Simulation summary

DFT (PBEsol) predicts that Al2Zn2Cs (space group I4/mmm, tetragonal) has a min. optical phonon freq. at Γ (imag. as negative) of 44.09 cm^-1.
DFT (PBEsol) gives PtHfSi (space group Pnma, orthorhombic) (+2% biaxial strain parallel to (001), zero out-of-plane strain) an average nearest-neighbor distance ⟨dNN⟩ of 2.569 Å, a distance from hafnium to the closest atom in its first coordination shell of 2.748 Å and a maximum first-shell bond length around hafnium of 3.497 Å.
DFT (PBEsol) predicts that Sn4Cu3Ag7Pd2 (space group Pm, monoclinic) (-3.6% [001] uniaxial strain) has a unit cell dimension a of 5.912 Å, a cell length b of 4.615 Å, a lattice constant c of 9.732 Å, a volumetric mass density of 10.21 g/cm3, an average nearest-neighbor distance ⟨dNN⟩ of 2.763 Å and a distance from palladium to the closest atom in its first coordination shell of 2.732 Å.
PET-MAD-S 1.6 (machine-learned potential) gives Ru3C (space group Cmcm, orthorhombic) (at 6 GPa) a cell volume per atom of 11.4 Å³/atom.
DFT (PBEsol) predicts that Mo2WTaC4 (space group P-6m2, hexagonal) (-3% [1-100] uniaxial strain) has a unit cell dimension a of 3.543 Å, a lattice constant c of 8.592 Å, a volumetric mass density of 10.48 g/cm3, an average nearest-neighbor distance ⟨dNN⟩ of 2.062 Å, a distance from molybdenum to the closest atom in its first coordination shell of 2.059 Å and a maximum first-shell bond length around molybdenum of 2.168 Å.
DFT (PBE) predicts that HfTiNb2N4 (space group P2/m) (-1.5% biaxial strain in the (001) plane) has a cell volume per atom of 10.6 Å³/atom.
r2SCAN meta-GGA gives Ag2AuCo (space group Pmm2, orthorhombic) (FM spin arrangement) a D(E) averaged from about 0.4 eV below to about 0.4 eV above EF of 0.440 states/eV per atom, a degree of spin polarisation around EF of -39.18 % and a largest local magnetic moment (spin contribution) of 2.088 μ_B.
MACE-MPA-0 (machine-learned potential) predicts that Ni2Pt2SiGe3 (space group Pm, monoclinic) has a bulk modulus K of 134 GPa.
revPBE predicts that InBP2 (space group P3m1, trigonal) has a D(E) averaged from about 0.2 eV below to about 0.2 eV above EF of 0.080 states/eV per atom.
HSE06 hybrid DFT predicts that a sheet of MoSe2 has a calculated band gap of 0.00 eV.
DFT (PBEsol) predicts that TiTa5C6 (space group Cmmm, orthorhombic) (+0.75% [100] uniaxial strain) (remark: doubtful: the k-mesh, or the interpolation on it, may be too coarse) has a cell length b of 13.22 Å, a distance from tantalum to the closest atom in its first coordination shell of 2.179 Å and a maximum first-shell bond length around tantalum of 2.244 Å.
r2SCAN meta-GGA predicts that PbSi5Ge4C2 (space group Cm, monoclinic) (biaxially strained by +1% in the (001) plane) has a cell volume per atom of 19.0 Å³/atom.